Calculated properties

Calculations on the neutral N vacancy (V_N) in Ti2CN (P4/mmm, tetragonal) (at the N-rich extreme) with r²SCAN yield a formation enthalpy of 3.0 eV. Calculations on the neutral O vacancy (V_O) in Nd15Al16O48 (R32, rhombohedral) (at the O-rich extreme) with r²SCAN yield a formation enthalpy of -0.1 eV. With r²SCAN, we obtain for the neutral N vacancy (V_N) in TiB4O2N4 (P-1, triclinic) (at the N-rich extreme) a formation enthalpy of 6.8 eV. With r²SCAN, we obtain for the neutral Al vacancy (V_Al) in MgAl28O42 (R3, rhombohedral) (at the Al-rich extreme) a formation enthalpy of 0.1 eV. With r²SCAN, we obtain for the neutral Mg vacancy (V_Mg) in RbMgBi (P4/nmm, tetragonal) (at the Mg-rich extreme) a formation enthalpy of 2.5 eV. Calculations on the neutral Pd vacancy (V_Pd) in Pd5Tl3 (P-3m1, trigonal) (at the Pd-rich extreme) with r²SCAN yield a formation enthalpy of -0.3 eV. With r²SCAN, we obtain for the neutral O vacancy (V_O) in Sr13Nd3Al8Ta8O48 (P1, triclinic) (at the O-rich extreme) a formation enthalpy of 6.0 eV. With r²SCAN+U, we obtain for the neutral O vacancy (V_O) in CoSc2HfO6 (Ibca, orthorhombic) (at the O-rich extreme) a formation enthalpy of 6.6 eV. Calculations on the neutral O vacancy (V_O) in NaWO3 (Im-3, cubic) (at the O-rich extreme) with r²SCAN yield a formation enthalpy of 6.3 eV. With r²SCAN+rVV10, we obtain for the neutral Se vacancy (V_Se) in CsTaMo3Se6S2 (P-6m2, hexagonal) (at the Se-rich extreme) a formation enthalpy of 3.0 eV. Calculations on the neutral Te vacancy (V_Te) in Sr5Bi2Te2 (R3, rhombohedral) (at the Te-rich extreme) with r²SCAN+rVV10 yield a formation enthalpy of 4.6 eV. Calculations on the neutral In vacancy (V_In) in InTi4N5 (C2/m, monoclinic) (at the In-rich extreme) with r²SCAN yield a formation enthalpy of 0.4 eV. With r²SCAN, we obtain for a neutral O vacancy in ScAlB2O6 (C2/c) (O-rich) a formation enthalpy of 6.6 eV. Calculations on the neutral O vacancy (V_O) in KBa7Sc4Nb4O24 (P-43m, cubic) (at the O-rich extreme) with GGA-PBEsol yield a formation enthalpy of 0.4 eV. Calculations on the neutral O vacancy (V_O) in Sr2FeTiO6 (P4/mmm, tetragonal) (at the O-rich extreme) with r²SCAN+U yield a formation enthalpy of 0.6 eV. With r²SCAN, we obtain for the neutral O vacancy (Vac_O) in La2NbVO6 (P2_1/c, monoclinic) (at the O-rich extreme) a formation enthalpy of 5.9 eV. Calculations on the neutral S vacancy (V_S) in K3Sr16Sm5SbAsS22 (Cm, monoclinic) (at the S-rich extreme) with r²SCAN+rVV10 yield a formation enthalpy of 5.2 eV. With HSE, we obtain for the neutral O vacancy (V_O) in Mg6TiO8 (Fm-3m, cubic) (at the O-rich extreme) a formation enthalpy of 6.6 eV. With r²SCAN, we obtain for the neutral N vacancy (V_N) in yttrium(III) nitride (YN) (P6_3/mmc, hexagonal) (at the N-rich extreme) a formation enthalpy of 3.8 eV. Calculations on the neutral N vacancy (V_N) in CaBe5N4 (I-4, tetragonal) (at the N-rich extreme) with r²SCAN yield a formation enthalpy of 5.9 eV. With r²SCAN, we obtain for the neutral Fe vacancy (V_Fe) in FeCo3Pt2 (P2/c, monoclinic) (at the Fe-rich extreme) a formation enthalpy of 1.4 eV. Calculations on the neutral Zn vacancy (V_Zn) in Bi2Zn2Sb4Te4Se3S4 (P-3m1, trigonal) (at the Zn-rich extreme) with r²SCAN+rVV10 yield a formation enthalpy of 3.1 eV. With r²SCAN+U, we obtain for the neutral O vacancy (V_O) in monoclinic cobalt metagermanate (at the O-rich extreme) a formation enthalpy of 3.5 eV. With r²SCAN, we obtain for the neutral O vacancy (V_O) in AcGaO3 (R-3c, rhombohedral) (at the O-rich extreme) a formation enthalpy of 5.7 eV.